DFT results

Crystal, Case, Theory, Remark, Result
neutral Mo atom interacting with a neutral Re atom in vacuum, "lowest electronic state found, head-on collision, vs. center-of-mass energy", scalar-relativistic LDA, "not checked against measurements; lacks spin-orbit coupling, which matters here", minimum interatomic separation R_min in a collision at 1 eV 1.602 angstrom; minimum interatomic separation R_min in a collision at 3 eV 1.566 angstrom; minimum interatomic separation R_min in a collision at 10 eV 1.481 angstrom; minimum interatomic separation R_min in a collision at 30 eV 1.345 angstrom; minimum interatomic separation R_min in a collision at 100 eV 1.144 angstrom
neutral Ni atom interacting with a neutral Ga atom in vacuum, "lowest electronic state found, head-on collision, vs. center-of-mass energy", scalar-relativistic PBE0, not checked against measurements, minimum interatomic separation R_min in a collision at 1000 eV 0.546 angstrom; minimum interatomic separation R_min in a collision at 3000 eV 0.3861 angstrom
neutral Kr atom interacting with a neutral I atom in vacuum, "lowest electronic state found, head-on collision, vs. center-of-mass energy", scalar-relativistic LDA, not checked against measurements, minimum interatomic separation R_min in a collision at 1 eV 2.451 angstrom; minimum interatomic separation R_min in a collision at 3 eV 2.212 angstrom; minimum interatomic separation R_min in a collision at 10 eV 1.891 angstrom; minimum interatomic separation R_min in a collision at 30 eV 1.571 angstrom; minimum interatomic separation R_min in a collision at 100 eV 1.236 angstrom; minimum interatomic separation R_min in a collision at 300 eV 0.948 angstrom
neutral O atom interacting with a neutral Ru atom in vacuum, "lowest electronic state found, head-on collision, vs. center-of-mass energy", scalar-relativistic Hartree-Fock, not checked against measurements, minimum interatomic separation R_min in a collision at 1000 eV 0.4434 angstrom; minimum interatomic separation R_min in a collision at 3000 eV 0.2891 angstrom
neutral Cl atom interacting with a neutral Rh atom in vacuum, "lowest electronic state found, head-on collision, vs. center-of-mass energy", scalar-relativistic CCSD(T), not checked against measurements, minimum interatomic separation R_min in a collision at 1 eV 1.670 angstrom; minimum interatomic separation R_min in a collision at 3 eV 1.601 angstrom; minimum interatomic separation R_min in a collision at 10 eV 1.452 angstrom; minimum interatomic separation R_min in a collision at 30 eV 1.254 angstrom; minimum interatomic separation R_min in a collision at 100 eV 1.009 angstrom; minimum interatomic separation R_min in a collision at 300 eV 0.794 angstrom
neutral Cd atom interacting with a neutral Os atom in vacuum, "lowest electronic state found, head-on collision, vs. center-of-mass energy", scalar-relativistic CCSD(T), "not checked against measurements; lacks spin-orbit coupling, which matters here", minimum interatomic separation R_min in a collision at 1 eV 2.235 angstrom; minimum interatomic separation R_min in a collision at 3 eV 2.056 angstrom; minimum interatomic separation R_min in a collision at 10 eV 1.800 angstrom; minimum interatomic separation R_min in a collision at 30 eV 1.530 angstrom; minimum interatomic separation R_min in a collision at 100 eV 1.235 angstrom
pair of neutral B atoms in vacuum, "lowest electronic state found, head-on collision, vs. center-of-mass energy", scalar-relativistic MP2, not checked against measurements, minimum interatomic separation R_min in a collision at 1000 eV 0.1623 angstrom; minimum interatomic separation R_min in a collision at 3000 eV 0.0777 angstrom
pair of neutral Se atoms in vacuum, "lowest electronic state found, head-on collision, vs. center-of-mass energy", scalar-relativistic ωB97M-V, not checked against measurements, minimum interatomic separation R_min in a collision at 1 eV 1.724 angstrom; minimum interatomic separation R_min in a collision at 3 eV 1.664 angstrom; minimum interatomic separation R_min in a collision at 10 eV 1.528 angstrom; minimum interatomic separation R_min in a collision at 30 eV 1.334 angstrom; minimum interatomic separation R_min in a collision at 100 eV 1.067 angstrom; minimum interatomic separation R_min in a collision at 300 eV 0.824 angstrom
neutral He atom interacting with a neutral Ca atom in vacuum, "lowest electronic state found, head-on collision, vs. center-of-mass energy", scalar-relativistic ωB97M-V, not checked against measurements, minimum interatomic separation R_min in a collision at 1 eV 1.890 angstrom; minimum interatomic separation R_min in a collision at 3 eV 1.504 angstrom; minimum interatomic separation R_min in a collision at 10 eV 1.168 angstrom; minimum interatomic separation R_min in a collision at 30 eV 0.857 angstrom; minimum interatomic separation R_min in a collision at 100 eV 0.557 angstrom; minimum interatomic separation R_min in a collision at 300 eV 0.3668 angstrom
neutral V atom interacting with a neutral Au atom in vacuum, "lowest electronic state found, head-on collision, vs. center-of-mass energy", scalar-relativistic LDA, not checked against measurements, minimum interatomic separation R_min in a collision at 1000 eV 0.643 angstrom; minimum interatomic separation R_min in a collision at 3000 eV 0.4607 angstrom
neutral Mg atom interacting with a neutral Al atom in vacuum, "lowest electronic state found, head-on collision, vs. center-of-mass energy", scalar-relativistic MP2, not checked against measurements, minimum interatomic separation R_min in a collision at 1000 eV 0.3557 angstrom; minimum interatomic separation R_min in a collision at 3000 eV 0.2187 angstrom
neutral As atom interacting with a neutral Ru atom in vacuum, "lowest electronic state found, head-on collision, vs. center-of-mass energy", scalar-relativistic Hartree-Fock, not checked against measurements, minimum interatomic separation R_min in a collision at 3 eV 1.874 angstrom; minimum interatomic separation R_min in a collision at 10 eV 1.626 angstrom; minimum interatomic separation R_min in a collision at 30 eV 1.384 angstrom; minimum interatomic separation R_min in a collision at 100 eV 1.117 angstrom; minimum interatomic separation R_min in a collision at 300 eV 0.870 angstrom; minimum interatomic separation R_min in a collision at 1000 eV 0.626 angstrom
an isolated pair of neutral As and Pd atoms, "lowest electronic state found, head-on collision, by centre-of-mass energy", scalar-relativistic Hartree-Fock, not checked against measurements, minimum interatomic separation R_min in a collision at 1 eV 1.969 angstrom; minimum interatomic separation R_min in a collision at 3 eV 1.812 angstrom; minimum interatomic separation R_min in a collision at 10 eV 1.591 angstrom; minimum interatomic separation R_min in a collision at 30 eV 1.365 angstrom; minimum interatomic separation R_min in a collision at 100 eV 1.114 angstrom; minimum interatomic separation R_min in a collision at 300 eV 0.882 angstrom
neutral O atom interacting with a neutral Au atom in vacuum, "lowest electronic state found, head-on collision, vs. center-of-mass energy", scalar-relativistic PBE0, not checked against measurements, minimum interatomic separation R_min in a collision at 1000 eV 0.4939 angstrom; minimum interatomic separation R_min in a collision at 3000 eV 0.3337 angstrom
neutral Ni atom interacting with a neutral Br atom in vacuum, "lowest electronic state found, head-on collision, vs. center-of-mass energy", scalar-relativistic LDA, not checked against measurements, minimum interatomic separation R_min in a collision at 1 eV 1.581 angstrom; minimum interatomic separation R_min in a collision at 3 eV 1.527 angstrom; minimum interatomic separation R_min in a collision at 10 eV 1.401 angstrom; minimum interatomic separation R_min in a collision at 30 eV 1.224 angstrom; minimum interatomic separation R_min in a collision at 100 eV 0.993 angstrom; minimum interatomic separation R_min in a collision at 300 eV 0.792 angstrom
neutral Cu atom interacting with a neutral Zr atom in vacuum, "lowest electronic state found, head-on collision, vs. center-of-mass energy", scalar-relativistic ωB97M-V, not checked against measurements, minimum interatomic separation R_min in a collision at 1000 eV 0.604 angstrom; minimum interatomic separation R_min in a collision at 3000 eV 0.4229 angstrom
neutral Na atom interacting with a neutral Nb atom in vacuum, "lowest electronic state found, head-on collision, vs. center-of-mass energy", scalar-relativistic r2SCAN, not checked against measurements, minimum interatomic separation R_min in a collision at 1 eV 2.118 angstrom; minimum interatomic separation R_min in a collision at 3 eV 1.870 angstrom; minimum interatomic separation R_min in a collision at 10 eV 1.536 angstrom; minimum interatomic separation R_min in a collision at 30 eV 1.261 angstrom; minimum interatomic separation R_min in a collision at 100 eV 0.951 angstrom; minimum interatomic separation R_min in a collision at 300 eV 0.698 angstrom
neutral Lu atom interacting with a neutral Au atom in vacuum, "lowest electronic state found, head-on collision, vs. center-of-mass energy", scalar-relativistic r2SCAN, not checked against measurements, minimum interatomic separation R_min in a collision at 1 eV 1.922 angstrom; minimum interatomic separation R_min in a collision at 3 eV 1.849 angstrom; minimum interatomic separation R_min in a collision at 10 eV 1.691 angstrom; minimum interatomic separation R_min in a collision at 30 eV 1.482 angstrom; minimum interatomic separation R_min in a collision at 100 eV 1.223 angstrom; minimum interatomic separation R_min in a collision at 300 eV 0.993 angstrom
neutral Mo atom interacting with a neutral Cs atom in vacuum, "lowest electronic state found, head-on collision, vs. center-of-mass energy", scalar-relativistic ωB97M-V, not checked against measurements, minimum interatomic separation R_min in a collision at 1000 eV 0.714 angstrom; minimum interatomic separation R_min in a collision at 3000 eV 0.513 angstrom
neutral Ne atom interacting with a neutral Tc atom in vacuum, "lowest electronic state found, head-on collision, vs. center-of-mass energy", scalar-relativistic MP2, not checked against measurements, minimum interatomic separation R_min in a collision at 1000 eV 0.4764 angstrom; minimum interatomic separation R_min in a collision at 3000 eV 0.3113 angstrom
neutral I atom interacting with a neutral Ir atom in vacuum, "lowest electronic state found, head-on collision, vs. center-of-mass energy", scalar-relativistic Hartree-Fock, not checked against measurements, minimum interatomic separation R_min in a collision at 300 eV 1.024 angstrom; minimum interatomic separation R_min in a collision at 1000 eV 0.766 angstrom; minimum interatomic separation R_min in a collision at 3000 eV 0.564 angstrom
neutral Fe atom interacting with a neutral Ni atom in vacuum, "lowest electronic state found, head-on collision, vs. center-of-mass energy", scalar-relativistic LDA, not checked against measurements, minimum interatomic separation R_min in a collision at 1 eV 1.487 angstrom; minimum interatomic separation R_min in a collision at 3 eV 1.430 angstrom; minimum interatomic separation R_min in a collision at 10 eV 1.301 angstrom; minimum interatomic separation R_min in a collision at 30 eV 1.129 angstrom; minimum interatomic separation R_min in a collision at 100 eV 0.915 angstrom; minimum interatomic separation R_min in a collision at 300 eV 0.713 angstrom
an isolated pair of neutral Ne and Hf atoms, "lowest electronic state found, head-on collision, by centre-of-mass energy", scalar-relativistic LDA, not checked against measurements, minimum interatomic separation R_min in a collision at 1000 eV 0.506 angstrom; minimum interatomic separation R_min in a collision at 3000 eV 0.3472 angstrom
an isolated pair of neutral Ne and Ir atoms, "lowest electronic state found, head-on collision, by centre-of-mass energy", scalar-relativistic Hartree-Fock, not checked against measurements, minimum interatomic separation R_min in a collision at 300 eV 0.733 angstrom; minimum interatomic separation R_min in a collision at 1000 eV 0.521 angstrom; minimum interatomic separation R_min in a collision at 3000 eV 0.3563 angstrom
an isolated pair of neutral Na and Sc atoms, "lowest electronic state found, head-on collision, by centre-of-mass energy", scalar-relativistic r2SCAN, not checked against measurements, minimum interatomic separation R_min in a collision at 1000 eV 0.4087 angstrom; minimum interatomic separation R_min in a collision at 3000 eV 0.2503 angstrom
neutral B atom interacting with a neutral In atom in vacuum, "lowest electronic state found, head-on collision, vs. center-of-mass energy", scalar-relativistic Hartree-Fock, not checked against measurements, minimum interatomic separation R_min in a collision at 1000 eV 0.3959 angstrom; minimum interatomic separation R_min in a collision at 3000 eV 0.2512 angstrom
neutral Al atom interacting with a neutral Si atom in vacuum, "lowest electronic state found, head-on collision, vs. center-of-mass energy", scalar-relativistic MP2, not checked against measurements, minimum interatomic separation R_min in a collision at 1 eV 1.761 angstrom; minimum interatomic separation R_min in a collision at 3 eV 1.650 angstrom; minimum interatomic separation R_min in a collision at 10 eV 1.433 angstrom; minimum interatomic separation R_min in a collision at 30 eV 1.141 angstrom; minimum interatomic separation R_min in a collision at 100 eV 0.821 angstrom; minimum interatomic separation R_min in a collision at 300 eV 0.599 angstrom
neutral Cs atom interacting with a neutral W atom in vacuum, "lowest electronic state found, head-on collision, vs. center-of-mass energy", scalar-relativistic PBE0, "not checked against measurements; lacks spin-orbit coupling, which matters here", minimum interatomic separation R_min in a collision at 1 eV 2.335 angstrom; minimum interatomic separation R_min in a collision at 3 eV 2.134 angstrom; minimum interatomic separation R_min in a collision at 10 eV 1.857 angstrom; minimum interatomic separation R_min in a collision at 30 eV 1.587 angstrom; minimum interatomic separation R_min in a collision at 100 eV 1.285 angstrom
an isolated pair of neutral Sr and Zr atoms, "lowest electronic state found, head-on collision, by centre-of-mass energy", scalar-relativistic r2SCAN, not checked against measurements, minimum interatomic separation R_min in a collision at 300 eV 0.908 angstrom; minimum interatomic separation R_min in a collision at 1000 eV 0.644 angstrom; minimum interatomic separation R_min in a collision at 3000 eV 0.4618 angstrom
neutral Sc atom interacting with a neutral Ir atom in vacuum, "lowest electronic state found, head-on collision, vs. center-of-mass energy", scalar-relativistic MP2, not checked against measurements, minimum interatomic separation R_min in a collision at 300 eV 0.846 angstrom
an isolated pair of neutral Tl and Pb atoms, "lowest electronic state found, head-on collision, by centre-of-mass energy", scalar-relativistic PBE0, not checked against measurements, minimum interatomic separation R_min in a collision at 300 eV 1.081 angstrom; minimum interatomic separation R_min in a collision at 1000 eV 0.819 angstrom; minimum interatomic separation R_min in a collision at 3000 eV 0.611 angstrom
neutral Ar atom interacting with a neutral Ni atom in vacuum, "lowest electronic state found, head-on collision, vs. center-of-mass energy", scalar-relativistic r2SCAN, not checked against measurements, minimum interatomic separation R_min in a collision at 1 eV 1.910 angstrom; minimum interatomic separation R_min in a collision at 3 eV 1.643 angstrom; minimum interatomic separation R_min in a collision at 10 eV 1.396 angstrom; minimum interatomic separation R_min in a collision at 30 eV 1.164 angstrom; minimum interatomic separation R_min in a collision at 100 eV 0.900 angstrom; minimum interatomic separation R_min in a collision at 300 eV 0.693 angstrom